Calculated properties

PBEsol on rescaled r2SCAN geometries predicts that an unsupported nanowire of diameter 0.74 nm with its axis along [10-10], made of Cu2Al3 (P-3m1) (longitudinal transport at 300 K, one 21-atom Al13Cu8 unit per period) (remark: not checked against measurements; partly reconstructed from the ideal cut) has a ballistic conductance (Fermi level shifted by -0.2 eV) of 2.68 G₀, a ballistic conductance (Fermi level shifted by -0.1 eV) of 3.34 G₀, a ballistic conductance (Fermi level shifted by +0.1 eV) of 2.25 G₀ and a ballistic conductance (Fermi level shifted by +0.2 eV) of 2.56 G₀.
RPBE on rescaled r2SCAN geometries gives a free-standing 1.33 nm diameter [110] nanowire of Al3Ti (I4/mmm) (D022 structure, 48 atoms per repeat, as Al36Ti12, 300 K, current along the wire) (remark: not checked against measurements) a ballistic conductance of 5.36 G₀, a ballistic conductance per cross-sectional area of 0.291 ×10¹⁵ S/m², a ratio to the bulk's ballistic conductance per area of 0.609, a ratio to the bulk's conductivity (at the same constant relaxation time) of 0.185 and a share of the ballistic conductance in the majority spin channel of 63 %.
PBEsol on rescaled r2SCAN geometries gives an unsupported nanowire of diameter 0.43 nm with its axis along [111], made of hafnium mononitride (HfN) (Fm-3m) (longitudinal transport at 300 K, one 10-atom Hf5N5 unit per period) (remark: not checked against measurements; gapped, so only thermal carriers conduct and the value is very unsure) a ballistic conductance of 0.0084 G₀, a ballistic conductance per cross-sectional area of 0.0045 ×10¹⁵ S/m², a ratio to the bulk's ballistic conductance per area of 0.0037 and a ratio to the bulk's conductivity (at the same constant relaxation time) of 0.0002.
PBEsol + non-self-consistent spin-orbit coupling on rescaled r2SCAN geometries predicts that an unsupported nanowire of diameter 0.97 nm with its axis along [10-10], made of niobium disilicide (NbSi2) (P6222) (longitudinal transport at 300 K, one 42-atom Nb14Si28 unit per period) (remark: not checked against measurements) has a ballistic conductance of 2.50 G₀, a ballistic conductance per cross-sectional area of 0.264 ×10¹⁵ S/m², a ratio to the bulk's ballistic conductance per area of 0.756 and a ratio to the bulk's conductivity (at the same constant relaxation time) of 0.554.
PBEsol on rescaled r2SCAN geometries predicts that an unsupported nanowire of diameter 0.65 nm with its axis along [0001], made of tantalum disilicide (TaSi2) (P6222) (longitudinal transport at 300 K, one 15-atom Ta5Si10 unit per period) (remark: not checked against measurements; partly reconstructed from the ideal cut) has a ballistic conductance (Fermi level shifted by -0.2 eV) of 1.12 G₀, a ballistic conductance (Fermi level shifted by -0.1 eV) of 1.93 G₀, a ballistic conductance (Fermi level shifted by +0.1 eV) of 2.12 G₀ and a ballistic conductance (Fermi level shifted by +0.2 eV) of 3.17 G₀.